Relaxed structures from a DFT study of Zn on Cd's site in CdTe (F-43m)

They can include metastable forms and reference structures, such as a clean host or a free molecule. Learned potentials proposed many of the starting structures, and made any amorphous part.

A periodic cell (Cd127Te128Zn), relaxed in HSE06:
256
Lattice="-13.1276 13.1276 13.1276 13.1276 -13.1276 13.1276 13.1276 13.1276 -13.1276" pbc="T T T"
Cd 13.128 9.881 -9.879
Cd 9.881 13.129 -9.879
Te 8.203 8.204 -8.204
Te 14.761 8.229 -8.229
Te 11.489 11.49 -8.205
Te 8.227 14.76 -8.227
Cd 6.562 6.562 -6.563
Cd 13.13 6.579 -6.579
Cd 9.846 9.846 -6.566
Cd 6.577 13.13 -6.577
Te 8.2 4.919 -4.921
Te 14.767 4.931 -4.932
Te 4.918 8.198 -4.92
Te 11.486 8.205 -4.925
Te 8.204 11.486 -4.924
Te 4.93 14.767 -4.931
Cd 6.556 3.278 -3.28
Cd 13.128 3.287 -3.288
Cd 19.693 3.28 -3.281
Cd 3.278 6.555 -3.279
Cd 9.844 6.563 -3.284
Cd 16.41 6.564 -3.284
Cd 6.561 9.842 -3.284
Cd 13.127 9.845 -3.281
Cd 3.286 13.129 -3.288
Cd 9.844 13.127 -3.281
Cd 6.563 16.411 -3.284
Cd 3.28 19.695 -3.28
Te 1.556 1.557 -1.556
Te 8.206 1.641 -1.642
Te 14.766 1.643 -1.643
Te 21.333 1.638 -1.638
Te 4.9 4.898 -1.633
Te 11.486 4.923 -1.643
Te 18.051 4.921 -1.641
Te 1.64 8.204 -1.641
Te 8.196 8.196 -1.641
Te 14.769 8.203 -1.641
Te 4.922 11.486 -1.643
Te 11.484 11.484 -1.64
Te 1.642 14.766 -1.643
Te 8.203 14.769 -1.641
Te 4.921 18.052 -1.641
Te 1.638 21.337 -1.638
Zn 0 0.003 0.002
Cd 6.566 0.001 0
Cd 13.126 0 0
Cd 19.688 0 0.001
Cd 3.249 3.247 0
Cd 9.846 3.282 0
Cd 16.407 3.282 0
Cd 6.549 6.549 -0.003
Cd 0.001 6.563 0.001
Cd 13.127 6.563 0
Cd 3.282 9.845 0
Cd 9.84 9.84 -0.003
Cd 0 13.126 0
Cd 6.563 13.127 -0.001
Cd 3.281 16.409 -0.001
Cd 0 19.691 0
Te 1.556 -1.554 1.558
Te 8.205 -1.641 1.642
Te 14.765 -1.643 1.644
Te 21.333 -1.637 1.641
Te -1.557 1.558 1.558
Te 4.922 1.64 1.64
Te 11.487 1.643 1.643
Te 18.048 1.641 1.642
Te 1.639 4.919 1.64
Te 8.203 4.923 1.641
Te 14.767 4.923 1.642
Te -1.641 8.204 1.641
Te 4.922 8.203 1.641
Te 11.485 8.204 1.64
Te 1.643 11.487 1.643
Te 8.203 11.485 1.64
Te -1.643 14.766 1.643
Te 4.922 14.768 1.641
Te 1.641 18.05 1.641
Te -1.639 21.337 1.639
Cd 3.248 0 3.248
Cd 6.556 -3.278 3.279
Cd 13.128 -3.288 3.288
Cd 19.692 -3.281 3.281
Cd 9.846 0 3.283
Cd 16.407 -0.001 3.283
Cd 0 3.246 3.25
Cd 6.563 3.282 3.283
Cd 13.125 3.287 3.288
Cd 19.698 3.278 3.28
Cd -3.278 6.555 3.279
Cd 3.281 6.561 3.281
Cd 9.844 6.565 3.284
Cd 16.41 6.563 3.283
Cd 0.001 9.845 3.282
Cd 6.564 9.844 3.284
Cd 13.128 9.845 3.28
Cd -3.287 13.128 3.287
Cd 3.287 13.125 3.287
Cd 9.844 13.127 3.28
Cd -0.001 16.409 3.281
Cd 6.562 16.411 3.282
Cd -3.28 19.695 3.28
Cd 3.278 19.7 3.278
Te 8.199 -4.92 4.919
Te 14.766 -4.933 4.931
Te 4.9 -1.631 4.9
Te 11.486 -1.643 4.924
Te 18.05 -1.642 4.923
Te 1.641 1.639 4.924
Te 8.204 1.642 4.924
Te 14.767 1.642 4.924
Te -1.632 4.899 4.9
Te 4.925 4.925 4.925
Te 11.487 4.932 4.932
Te 18.055 4.919 4.92
Te -4.92 8.198 4.919
Te 1.641 8.203 4.923
Te 8.208 8.209 4.929
Te 14.768 8.205 4.924
Te -1.642 11.486 4.923
Te 4.931 11.488 4.931
Te 11.486 11.486 4.921
Te -4.931 14.767 4.93
Te 1.642 14.768 4.923
Te 8.204 14.768 4.923
Te -1.641 18.052 4.921
Te 4.918 18.056 4.918
Cd 6.562 -6.563 6.562
Cd 13.129 -6.58 6.578
Cd 3.279 -3.278 6.556
Cd 9.843 -3.284 6.563
Cd 16.409 -3.285 6.565
Cd 0.001 0.001 6.567
Cd 6.55 -0.002 6.551
Cd 13.126 0 6.565
Cd -3.28 3.279 6.557
Cd 3.282 3.283 6.564
Cd 9.845 3.285 6.566
Cd 16.41 3.283 6.564
Cd -0.002 6.549 6.551
Cd -6.564 6.562 6.562
Cd 6.566 6.566 6.567
Cd 13.124 6.58 6.579
Cd -3.283 9.843 6.562
Cd 3.284 9.845 6.565
Cd 9.849 9.85 6.572
Cd -6.578 13.13 6.577
Cd 0 13.127 6.563
Cd 6.577 13.125 6.578
Cd -3.284 16.411 6.563
Cd 3.282 16.411 6.562
Te 8.204 -8.205 8.204
Te 14.76 -8.229 8.227
Te 4.919 -4.92 8.199
Te 11.486 -4.926 8.205
Te 1.642 -1.641 8.206
Te 8.196 -1.641 8.197
Te 14.769 -1.642 8.204
Te -1.642 1.641 8.206
Te 4.923 1.642 8.205
Te 11.485 1.641 8.205
Te -4.921 4.919 8.2
Te 1.641 4.923 8.205
Te 8.209 4.929 8.21
Te 14.768 4.925 8.206
Te -8.205 8.204 8.204
Te -1.64 8.196 8.196
Te 4.928 8.209 8.209
Te 11.495 8.23 8.23
Te -4.924 11.486 8.204
Te 1.64 11.485 8.204
Te 8.228 11.496 8.229
Te -8.228 14.76 8.227
Te -1.641 14.77 8.203
Te 4.923 14.769 8.205
Cd 9.847 -6.569 9.847
Cd 6.563 -3.285 9.844
Cd 13.127 -3.283 9.845
Cd 3.283 0 9.847
Cd 9.84 -0.002 9.841
Cd 0 3.282 9.847
Cd 6.565 3.285 9.846
Cd 13.128 3.282 9.846
Cd -3.284 6.563 9.844
Cd 3.284 6.566 9.846
Cd -6.566 9.847 9.846
Cd -0.002 9.84 9.84
Cd -3.282 13.127 9.844
Cd 3.28 13.128 9.845
Cd 13.128 -9.881 9.878
Cd 9.849 6.573 9.85
Cd 6.572 9.85 9.85
Cd 13.128 9.883 9.88
Cd -9.88 13.129 9.88
Cd 9.88 13.127 9.881
Te 11.489 -8.209 11.49
Te 8.205 -4.926 11.486
Te 4.924 -1.643 11.487
Te 11.484 -1.641 11.485
Te 1.643 1.643 11.488
Te 8.205 1.641 11.486
Te -1.643 4.923 11.487
Te 4.932 4.932 11.489
Te 11.487 4.923 11.487
Te -4.925 8.205 11.486
Te 1.64 8.205 11.486
Te 8.229 8.23 11.497
Te -8.206 11.49 11.488
Te -1.64 11.485 11.484
Te 4.921 11.487 11.487
Te 11.572 11.574 11.573
Cd 9.878 -9.88 13.128
Cd 6.578 -6.58 13.13
Cd 3.287 -3.288 13.129
Cd 9.845 -3.283 13.127
Cd 0 0 13.127
Cd 6.564 -0.001 13.128
Cd -3.289 3.287 13.129
Cd 3.287 3.287 13.126
Cd 9.846 3.282 13.128
Cd -6.579 6.579 13.13
Cd -0.001 6.564 13.127
Cd 6.578 6.579 13.125
Cd -3.282 9.846 13.127
Cd 3.28 9.846 13.128
Cd -9.879 9.883 13.128
Cd 9.88 9.884 13.129
Te 8.228 -8.229 14.761
Te 4.931 -4.933 14.767
Te 1.643 -1.644 14.766
Te 8.204 -1.642 14.769
Te -1.644 1.643 14.766
Te 4.924 1.642 14.768
Te -4.933 4.931 14.766
Te 1.642 4.923 14.767
Te 8.205 4.925 14.769
Te -8.229 8.23 14.76
Te -1.642 8.204 14.769
Te 4.923 8.205 14.769
Cd 6.564 -3.285 16.41
Cd 3.282 -0.001 16.408
Cd -0.001 3.281 16.407
Cd 6.563 3.283 16.41
Cd -3.285 6.564 16.41
Cd 3.282 6.563 16.411
Te 1.641 1.64 18.048
Te 4.923 -1.642 18.051
Te -1.642 4.921 18.051
Te 4.919 4.919 18.055
Cd 3.281 -3.281 19.693
Cd -0.001 0 19.688
Cd -3.282 3.28 19.693
Cd 3.278 3.277 19.698
Te 1.639 -1.637 21.333
Te -1.64 1.638 21.334

A periodic cell (Cd127Te128Zn), relaxed in DD-r2SCAN (13.3% exact exchange):
256
Lattice="-13.0835 13.0835 13.0835 13.0835 -13.0835 13.0835 13.0835 13.0835 -13.0835" pbc="T T T"
Cd 13.084 9.85 -9.848
Cd 9.849 13.085 -9.848
Te 8.176 8.177 -8.176
Te 14.71 8.203 -8.202
Te 11.45 11.451 -8.178
Te 8.202 14.71 -8.202
Cd 13.086 6.558 -6.557
Cd 6.557 13.087 -6.557
Cd 6.54 6.541 -6.541
Cd 9.813 9.814 -6.544
Te 8.171 4.902 -4.903
Te 14.717 4.916 -4.916
Te 4.902 8.171 -4.902
Te 11.447 8.178 -4.908
Te 8.177 11.448 -4.907
Te 4.915 14.718 -4.915
Cd 6.534 3.267 -3.267
Cd 13.085 3.277 -3.277
Cd 19.627 3.27 -3.27
Cd 3.267 6.533 -3.267
Cd 9.81 6.541 -3.272
Cd 16.355 6.542 -3.273
Cd 6.54 9.81 -3.272
Cd 13.083 9.812 -3.27
Cd 3.277 13.086 -3.277
Cd 9.812 13.084 -3.269
Cd 6.542 16.356 -3.272
Cd 3.269 19.629 -3.269
Te 8.178 1.636 -1.635
Te 14.716 1.638 -1.638
Te 21.262 1.633 -1.633
Te 4.881 4.881 -1.626
Te 11.448 4.907 -1.637
Te 17.991 4.906 -1.636
Te 1.635 8.178 -1.635
Te 8.167 8.167 -1.634
Te 14.72 8.176 -1.635
Te 4.907 11.448 -1.637
Te 11.445 11.446 -1.633
Te 1.637 14.717 -1.637
Te 8.176 14.721 -1.635
Te 4.905 17.992 -1.635
Te 1.633 21.264 -1.632
Te 1.546 1.547 -1.546
Zn 0 0.001 0.001
Cd 6.543 0.001 0.001
Cd 13.083 0 0
Cd 19.623 0 0.001
Cd 3.234 3.234 -0.001
Cd 9.814 3.271 0
Cd 16.352 3.271 0
Cd 0 6.543 0
Cd 6.526 6.526 -0.003
Cd 13.083 6.542 0
Cd 3.271 9.813 0
Cd 9.806 9.806 -0.002
Cd 0 13.083 0
Cd 6.541 13.084 0
Cd 3.271 16.354 0
Cd 0 19.625 0.001
Te 1.546 -1.546 1.547
Te -1.547 1.547 1.547
Te 8.178 -1.635 1.636
Te 14.716 -1.637 1.639
Te 21.262 -1.633 1.634
Te 4.904 1.634 1.634
Te 11.449 1.638 1.639
Te 17.988 1.636 1.636
Te 1.633 4.904 1.634
Te 8.176 4.906 1.636
Te 14.718 4.907 1.637
Te -1.636 8.178 1.636
Te 4.906 8.176 1.636
Te 11.446 8.177 1.635
Te 1.638 11.45 1.638
Te 8.176 11.447 1.635
Te -1.638 14.717 1.638
Te 4.907 14.719 1.637
Te 1.635 17.989 1.636
Te -1.634 21.264 1.634
Cd 3.234 0 3.235
Cd -0.001 3.235 3.235
Cd 6.533 -3.267 3.268
Cd 13.085 -3.277 3.278
Cd 19.627 -3.269 3.271
Cd 9.813 0.001 3.272
Cd 16.352 0 3.272
Cd 6.539 3.27 3.271
Cd 13.081 3.278 3.278
Cd 19.632 3.267 3.268
Cd -3.267 6.534 3.268
Cd 3.27 6.539 3.27
Cd 9.811 6.543 3.273
Cd 16.356 6.541 3.273
Cd 0 9.814 3.271
Cd 6.542 9.811 3.273
Cd 13.083 9.813 3.27
Cd -3.277 13.085 3.277
Cd 3.277 13.081 3.277
Cd 9.812 13.084 3.27
Cd -0.001 16.353 3.271
Cd 6.54 16.357 3.272
Cd -3.27 19.628 3.27
Cd 3.267 19.634 3.268
Te 8.171 -4.902 4.903
Te 14.717 -4.916 4.916
Te 4.881 -1.626 4.882
Te 11.448 -1.636 4.908
Te 17.99 -1.635 4.907
Te 1.633 1.634 4.905
Te 8.176 1.636 4.907
Te 14.718 1.637 4.908
Te -1.627 4.881 4.882
Te 4.907 4.908 4.908
Te 11.449 4.917 4.917
Te 17.995 4.903 4.903
Te -4.903 8.171 4.903
Te 1.636 8.176 4.906
Te 8.181 8.181 4.913
Te 14.719 8.178 4.908
Te -1.637 11.448 4.907
Te 4.916 11.449 4.916
Te 11.448 11.448 4.905
Te -4.916 14.718 4.916
Te 1.637 14.719 4.907
Te 8.177 14.719 4.908
Te -1.636 17.991 4.906
Te 4.902 17.996 4.903
Cd 6.54 -6.541 6.541
Cd 3.267 -3.267 6.534
Cd 9.81 -3.272 6.541
Cd 16.355 -3.273 6.543
Cd 0 0.001 6.544
Cd 6.526 -0.002 6.527
Cd 13.083 0 6.543
Cd -3.268 3.268 6.535
Cd 3.27 3.271 6.54
Cd 9.811 3.274 6.544
Cd 16.355 3.273 6.542
Cd -6.541 6.541 6.541
Cd -0.003 6.527 6.527
Cd 6.543 6.544 6.544
Cd -3.273 9.811 6.541
Cd 3.273 9.812 6.543
Cd 0 13.083 6.542
Cd -3.273 16.356 6.542
Cd 3.272 16.356 6.541
Cd 13.086 -6.558 6.558
Cd 13.08 6.558 6.558
Cd 9.816 9.817 6.55
Cd -6.558 13.086 6.557
Cd 6.557 13.081 6.558
Te 8.176 -8.177 8.176
Te 14.71 -8.203 8.203
Te 4.902 -4.902 8.171
Te 11.447 -4.908 8.178
Te 1.635 -1.635 8.179
Te 8.167 -1.634 8.168
Te 14.72 -1.635 8.177
Te -1.636 1.636 8.179
Te 4.906 1.636 8.177
Te 11.446 1.636 8.177
Te -4.903 4.903 8.172
Te 1.636 4.907 8.177
Te 8.181 4.913 8.182
Te 14.719 4.909 8.179
Te -8.177 8.177 8.177
Te -1.635 8.168 8.168
Te 4.912 8.182 8.182
Te 11.457 8.204 8.203
Te -4.908 11.448 8.178
Te 1.635 11.447 8.177
Te 8.202 11.458 8.203
Te -8.203 14.71 8.203
Te -1.635 14.72 8.176
Te 4.907 14.719 8.178
Cd 13.084 -9.85 9.849
Cd 9.813 -6.545 9.814
Cd 6.541 -3.272 9.811
Cd 13.083 -3.27 9.813
Cd 3.271 0.001 9.814
Cd 9.806 -0.002 9.807
Cd 0 3.272 9.815
Cd 6.542 3.274 9.812
Cd 13.083 3.271 9.813
Cd -3.273 6.542 9.811
Cd 3.273 6.543 9.812
Cd 9.816 6.551 9.817
Cd -6.545 9.814 9.814
Cd -0.003 9.807 9.807
Cd 6.55 9.817 9.817
Cd 13.082 9.85 9.85
Cd -9.85 13.085 9.849
Cd -3.27 13.083 9.812
Cd 3.269 13.084 9.813
Cd 9.849 13.083 9.85
Te 8.177 -4.908 11.448
Te 4.907 -1.637 11.449
Te 11.445 -1.634 11.446
Te 8.176 1.635 11.447
Te -1.637 4.908 11.449
Te 11.448 4.906 11.449
Te -4.908 8.178 11.448
Te 1.635 8.177 11.447
Te -1.634 11.446 11.446
Te 4.905 11.449 11.449
Te 11.45 -8.18 11.45
Te 1.638 1.638 11.451
Te 4.916 4.917 11.45
Te 8.202 8.204 11.458
Te -8.18 11.451 11.451
Te 11.537 11.538 11.538
Cd 9.849 -9.849 13.085
Cd 6.557 -6.558 13.086
Cd 3.277 -3.277 13.086
Cd 9.812 -3.27 13.083
Cd 0 0 13.084
Cd 6.542 0 13.084
Cd -3.278 3.278 13.086
Cd 3.277 3.278 13.082
Cd 9.812 3.27 13.084
Cd -0.001 6.542 13.084
Cd -6.558 6.558 13.087
Cd 6.557 6.558 13.082
Cd -3.27 9.813 13.084
Cd 3.269 9.813 13.085
Cd -9.849 9.85 13.085
Cd 9.849 9.85 13.083
Te 8.202 -8.203 14.71
Te 4.916 -4.916 14.718
Te 1.638 -1.638 14.717
Te 8.176 -1.635 14.72
Te -1.638 1.638 14.717
Te 4.907 1.637 14.719
Te -4.917 4.917 14.718
Te 1.636 4.907 14.719
Te 8.177 4.908 14.72
Te -8.203 8.203 14.71
Te -1.636 8.177 14.721
Te 4.907 8.178 14.72
Cd 6.542 -3.273 16.356
Cd 3.271 0 16.353
Cd -0.001 3.271 16.353
Cd 6.541 3.272 16.356
Cd -3.274 6.543 16.356
Cd 3.272 6.541 16.357
Te 4.906 -1.636 17.991
Te 1.635 1.635 17.988
Te -1.636 4.906 17.991
Te 4.902 4.902 17.996
Cd 3.269 -3.269 19.628
Cd 0 0 19.624
Cd -3.27 3.27 19.628
Cd 3.267 3.267 19.633
Te 1.633 -1.633 21.263
Te -1.634 1.633 21.263

A periodic cell (Cd127Te128Zn), relaxed in r2SCAN:
256
Lattice="-13.1149 13.1149 13.1149 13.1149 -13.1149 13.1149 13.1149 13.1149 -13.1149" pbc="T T T"
Cd 13.116 9.875 -9.873
Cd 9.874 13.117 -9.873
Te 8.195 8.196 -8.196
Te 14.745 8.224 -8.223
Te 11.478 11.479 -8.198
Te 8.222 14.746 -8.222
Cd 6.556 6.556 -6.556
Cd 13.117 6.574 -6.574
Cd 9.837 9.837 -6.559
Cd 6.573 13.118 -6.573
Te 8.191 4.914 -4.915
Te 14.753 4.928 -4.928
Te 4.914 8.19 -4.914
Te 11.475 8.197 -4.919
Te 8.196 11.475 -4.919
Te 4.927 14.753 -4.928
Cd 6.549 3.275 -3.275
Cd 13.117 3.285 -3.286
Cd 19.674 3.278 -3.278
Cd 3.275 6.549 -3.275
Cd 9.834 6.556 -3.28
Cd 16.394 6.558 -3.281
Cd 6.556 9.834 -3.28
Cd 13.114 9.836 -3.277
Cd 3.284 13.117 -3.285
Cd 9.835 13.115 -3.277
Cd 6.557 16.395 -3.28
Cd 3.277 19.676 -3.277
Te 8.198 1.64 -1.639
Te 14.751 1.642 -1.642
Te 21.313 1.638 -1.636
Te 4.892 4.892 -1.63
Te 11.476 4.919 -1.641
Te 18.034 4.917 -1.639
Te 1.639 8.197 -1.639
Te 8.186 8.186 -1.638
Te 14.755 8.196 -1.639
Te 4.918 11.476 -1.641
Te 11.472 11.473 -1.637
Te 1.641 14.752 -1.642
Te 8.195 14.756 -1.639
Te 4.917 18.035 -1.639
Te 1.637 21.315 -1.636
Te 1.547 1.548 -1.547
Zn 0 0.001 0.001
Cd 6.559 0.001 0.001
Cd 13.114 0.001 0.001
Cd 19.67 0.001 0.001
Cd 3.241 3.241 0
Cd 9.837 3.279 0.001
Cd 16.391 3.279 0
Cd 6.541 6.541 -0.003
Cd 0 6.558 0
Cd 13.114 6.557 0
Cd 3.279 9.837 0
Cd 9.829 9.829 -0.002
Cd 0 13.114 0
Cd 6.557 13.115 0
Cd 3.278 16.393 0
Cd 0 19.672 0.001
Te 1.547 -1.546 1.548
Te -1.548 1.548 1.549
Te 8.198 -1.639 1.64
Te 14.751 -1.641 1.643
Te 21.313 -1.636 1.638
Te 4.917 1.638 1.638
Te 11.477 1.643 1.643
Te 18.031 1.64 1.64
Te 1.637 4.916 1.638
Te 8.196 4.918 1.64
Te 14.753 4.919 1.641
Te -1.639 8.197 1.64
Te 4.918 8.195 1.64
Te 11.473 8.196 1.639
Te 1.642 11.477 1.642
Te 8.195 11.474 1.639
Te -1.642 14.752 1.642
Te 4.918 14.754 1.641
Te 1.639 18.032 1.64
Te -1.637 21.315 1.638
Cd 3.241 0 3.242
Cd -0.001 3.241 3.242
Cd 6.549 -3.274 3.276
Cd 13.116 -3.285 3.286
Cd 19.674 -3.277 3.279
Cd 9.837 0.001 3.28
Cd 16.391 0 3.28
Cd 6.556 3.278 3.279
Cd 13.112 3.286 3.286
Cd 19.679 3.275 3.276
Cd -3.275 6.549 3.275
Cd 3.278 6.555 3.279
Cd 9.835 6.559 3.281
Cd 16.395 6.557 3.28
Cd 0 9.837 3.279
Cd 6.558 9.835 3.281
Cd 13.115 9.836 3.277
Cd -3.285 13.117 3.285
Cd 3.285 13.112 3.285
Cd 9.835 13.115 3.277
Cd -0.001 16.392 3.279
Cd 6.556 16.396 3.28
Cd -3.278 19.675 3.278
Cd 3.275 19.681 3.275
Te 8.19 -4.914 4.915
Te 14.752 -4.928 4.928
Te 4.892 -1.629 4.893
Te 11.475 -1.641 4.92
Te 18.033 -1.639 4.918
Te 1.637 1.638 4.918
Te 8.196 1.64 4.919
Te 14.753 1.641 4.92
Te -1.63 4.892 4.893
Te 4.919 4.92 4.92
Te 11.476 4.929 4.929
Te 18.038 4.915 4.915
Te -4.915 8.191 4.914
Te 1.64 8.196 4.918
Te 8.201 8.201 4.925
Te 14.754 8.198 4.919
Te -1.641 11.476 4.919
Te 4.928 11.477 4.928
Te 11.475 11.476 4.917
Te -4.928 14.753 4.928
Te 1.64 14.754 4.919
Te 8.196 14.754 4.919
Te -1.64 18.034 4.918
Te 4.914 18.039 4.914
Cd 6.541 -0.002 6.542
Cd -0.003 6.542 6.542
Cd 6.556 -6.556 6.556
Cd 13.117 -6.574 6.574
Cd 3.275 -3.275 6.55
Cd 9.834 -3.28 6.557
Cd 16.394 -3.281 6.559
Cd 0 0.001 6.56
Cd 13.114 0 6.558
Cd -3.276 3.275 6.551
Cd 3.278 3.279 6.557
Cd 9.835 3.282 6.56
Cd 16.395 3.281 6.557
Cd -6.557 6.557 6.557
Cd 6.559 6.56 6.56
Cd 13.112 6.575 6.575
Cd -3.28 9.834 6.557
Cd 3.281 9.835 6.559
Cd 9.84 9.841 6.566
Cd -6.574 13.118 6.573
Cd 0 13.115 6.557
Cd 6.573 13.112 6.574
Cd -3.281 16.395 6.558
Cd 3.28 16.396 6.556
Te 8.195 -8.196 8.196
Te 14.745 -8.224 8.223
Te 4.914 -4.914 8.191
Te 11.475 -4.92 8.197
Te 1.639 -1.639 8.199
Te 8.187 -1.638 8.187
Te 14.755 -1.639 8.197
Te -1.64 1.64 8.199
Te 4.918 1.64 8.197
Te 11.474 1.639 8.197
Te -4.915 4.915 8.192
Te 1.64 4.918 8.197
Te 8.201 4.925 8.202
Te 14.754 4.92 8.198
Te -8.197 8.197 8.196
Te -1.639 8.187 8.187
Te 4.924 8.202 8.202
Te 11.484 8.224 8.224
Te -4.92 11.475 8.197
Te 1.638 11.474 8.196
Te 8.223 11.486 8.224
Te -8.223 14.745 8.223
Te -1.639 14.756 8.196
Te 4.919 14.754 8.197
Cd 9.837 -6.56 9.837
Cd 6.557 -3.281 9.834
Cd 13.114 -3.278 9.836
Cd 3.279 0.001 9.838
Cd 9.829 -0.002 9.83
Cd 0 3.28 9.838
Cd 6.559 3.282 9.836
Cd 13.115 3.278 9.837
Cd -3.281 6.557 9.835
Cd 3.281 6.559 9.836
Cd 9.84 6.567 9.841
Cd -6.56 9.838 9.837
Cd -0.003 9.83 9.83
Cd 6.565 9.841 9.841
Cd -3.278 13.115 9.836
Cd 3.277 13.116 9.836
Cd 13.116 -9.874 9.874
Cd 13.114 9.875 9.875
Cd -9.874 13.116 9.874
Cd 9.874 13.115 9.875
Te 11.477 -8.199 11.478
Te 8.197 -4.92 11.475
Te 4.919 -1.641 11.476
Te 11.473 -1.638 11.473
Te 1.642 1.642 11.478
Te 8.196 1.639 11.475
Te -1.641 4.919 11.476
Te 4.928 4.929 11.478
Te 11.475 4.918 11.476
Te -4.92 8.198 11.476
Te 1.638 8.197 11.475
Te 8.223 8.224 11.486
Te -8.199 11.479 11.478
Te -1.638 11.473 11.473
Te 4.916 11.476 11.476
Te 11.567 11.569 11.569
Cd 9.874 -9.874 13.117
Cd 6.573 -6.574 13.118
Cd 3.285 -3.286 13.117
Cd 9.836 -3.278 13.115
Cd 0 0 13.115
Cd 6.557 0 13.115
Cd -3.286 3.286 13.117
Cd 3.285 3.286 13.113
Cd 9.836 3.278 13.116
Cd -6.575 6.574 13.118
Cd -0.001 6.558 13.115
Cd 6.574 6.575 13.113
Cd -3.278 9.837 13.115
Cd 3.277 9.837 13.116
Cd -9.874 9.875 13.117
Cd 9.874 9.875 13.115
Te 8.223 -8.223 14.746
Te -8.223 8.224 14.746
Te 4.928 -4.929 14.753
Te 1.642 -1.642 14.752
Te 8.196 -1.64 14.756
Te -1.643 1.642 14.752
Te 4.919 1.641 14.754
Te -4.929 4.928 14.753
Te 1.64 4.919 14.754
Te 8.197 4.92 14.755
Te -1.64 8.196 14.756
Te 4.919 8.198 14.755
Cd 6.558 -3.281 16.395
Cd 3.279 -0.001 16.392
Cd -0.001 3.279 16.392
Cd 6.556 3.28 16.395
Cd -3.281 6.558 16.395
Cd 3.279 6.557 16.396
Te 4.917 -1.64 18.034
Te 1.639 1.639 18.031
Te -1.64 4.917 18.034
Te 4.914 4.914 18.039
Cd 3.277 -3.277 19.675
Cd 0 0 19.67
Cd -3.278 3.278 19.674
Cd 3.275 3.275 19.68
Te 1.637 -1.636 21.314
Te -1.638 1.637 21.314
